BaPtSb (I41md, #109) by r²SCAN+rVV10 => Drude plasma energy ħΩ_p 3.12 eV, rms electron group velocity at E_F 4.69 ×10⁵ m/s, ρ_0 × λ 24.7 ×10⁻¹⁶ Ω m², minimum unscreened plasma frequency 2.67 eV, maximum plasma frequency 3.33 eV, figure of merit ρλ along the optimal transport axis 21.3 ×10⁻¹⁶ Ω m²
C14H8CuF4O5 (P-1) by r²SCAN+rVV10 => electron effective mass for density of states calculations 21 mₑ, conduction band effective density of states N_c at room temperature 2.4e+21 cm^-3, E(next same-spin CB) − E(lowest CB) 2.01 eV, hole effective mass m_p* 48 mₑ, hole density-of-states effective mass 13 mₑ, N_V (300 K) 1.2e+21 cm^-3
C10H6O2S2 (P21/c, #14) by r²SCAN+rVV10 => oxygen electric field gradient (V_zz) -16.7 ×10²¹ V/m², η of the EFG at O 0.18, O quadrupolar coupling magnitude 10.3 MHz, highest zero-field quadrupole resonance frequency of the O nuclei 3.08 MHz, sulfur electric field gradient (V_zz) 15.8 ×10²¹ V/m², η of the EFG at S 0.34
zinc chloroborate (R3c, #161) by r²SCAN => electron effective mass for density of states calculations 0.59 mₑ, conduction band effective density of states N_c at room temperature 1.1e+19 cm^-3, energy separation to the next conduction band 0.76 eV, hole effective mass m_p* 6.0 mₑ, hole density-of-states effective mass 8.7 mₑ, N_V (300 K) 6.5e+20 cm^-3
AuCu3-type lanthanum tristannide by r²SCAN => reflectance at 450 nm 67 %, reflectance at 550 nm 71 %, reflectance at 633 nm 70 %, reflectance at 650 nm 70 %
NdCu9Al2 (I41/amd) by r²SCAN => ρλ along the worst axis 13.1 ×10⁻¹⁶ Ω m²
Rh3ScY2 (P4/mmm, #123) by r²SCAN => Y 4d electron count per atom (filled states) 2.0, barycentre of the filled part of the Y 4d band referenced to the Fermi energy -2.62 eV, Sc 3d electron count per atom (filled states) 1.7, barycentre of the filled part of the Sc 3d band referenced to the Fermi energy -2.58 eV, Rh 4d electron count per atom (filled states) 8.4, barycentre of the filled part of the Rh 4d band referenced to the Fermi energy -2.62 eV
AuPdSe4 (C2/m, #12) by r²SCAN => avg. Bader vol. (Pd) 16.0 Å^3, avg. Bader vol. (Au) 20.4 Å^3, avg. Bader vol. (Se) 22.3 Å^3
CsPaIrO6 (Imma) by r²SCAN => electron effective mass for density of states calculations 1.4 mₑ, conduction band effective density of states N_c at room temperature 4.2e+19 cm^-3, E(next same-spin CB) − E(lowest CB) 0.38 eV, hole effective mass m_p* 2.1 mₑ, hole density-of-states effective mass 5.0 mₑ, N_V (300 K) 2.8e+20 cm^-3
F6FeSn2 (P-1, #2) by r²SCAN+U+rVV10 => F 2p electron count per atom (filled states) 5.6, centre of gravity of the occupied F 2p states with respect to the top of the valence band -4.70 eV
Fe2SnTa (Fm-3m, #225) by r²SCAN => closest Fe–Sn contact distance 2.67 angstrom, closest Fe–Ta contact distance 2.67 angstrom
B2PdPt6Sr3 (R-3m, #166) by r²SCAN => ε_2^inter(3 eV) 11, ε_2^inter(5 eV) 6.0
Rb2W2O7 (P21/c) by r²SCAN => average Bader charge of Rb 0.89 e, average Bader charge of W 3.10 e, average Bader charge of O -1.14 e
C16H12BrMnN2O3S (P-1) by r²SCAN+rVV10 => energy above the convex hull 277 meV per atom, cohesive energy of the solid 5.12 eV/atom, calculated density 1.79 g/cm³
Cu4MoO16W3 (P1, #1) by r²SCAN shifted to the HSE06 gap => refractive index n for 589 nm light polarised at 24° to the c axis 2.16, index of refraction at 589 nm along a principal axis tilted 27° from a 2.44, refractive index at 589 nm nearly normal to the ac plane 2.53
ZrMoO4 (C2/m) by r²SCAN+U => net magnetic moment μ 0.00 Bohr magnetons per atom
NiPt5 (C2/m, #12) by r²SCAN => average volume per atom 14.8 Å^3/atom
Co2F8Pb (I-42m, #121) by r²SCAN+U => average volume per atom 13.1 Å^3/atom
Cu2HfS3 (P21/m, #11) by r²SCAN shifted to the HSE06 gap => static refractive index n(0) 2.88, optical dielectric constant 8.32, refractive index at 589 nm 3.28, Δn(λ → ∞) 0.046, birefringence Δn at 589 nm 0.064, direct optical absorption onset E_onset at 1 μm⁻¹ 1.64 eV
CrCoIr6 (P-6m2) by r²SCAN => Drude plasma energy ħΩ_p 5.70 eV, rms electron group velocity at E_F 4.73 ×10⁵ m/s, ρ_0 × λ 7.70 ×10⁻¹⁶ Ω m², minimum unscreened plasma frequency 5.61 eV, maximum plasma frequency 5.88 eV, figure of merit ρλ along the optimal transport axis 6.85 ×10⁻¹⁶ Ω m²
Cu2MnZn (Fm-3m, #225) by r²SCAN with spin–orbit coupling => orbital moment μ_L of Mn for spins parallel to the a axis 0.005 μB, orbital moment μ_L of Cu for spins parallel to the a axis 0.005 μB
BaAg4Al (P-6m2) by r²SCAN => CIE L* 88, CIELAB a* (+ red, − green) -4, CIELAB b* 24, CIE 1976 a,b chroma 24
BiCsI6Mg (P312, #149) by r²SCAN+rVV10 => m_h (∥ ab) 4.8 mₑ
CsGdHgSe3 (Cmcm, #63) by r²SCAN+rVV10 => electron effective mass for density of states calculations 0.30 mₑ, conduction band effective density of states N_c at room temperature 4.1e+18 cm^-3, E(next same-spin CB) − E(lowest CB) 0.48 eV, hole effective mass m_p* 0.77 mₑ, hole density-of-states effective mass 1.1 mₑ, N_V (300 K) 3e+19 cm^-3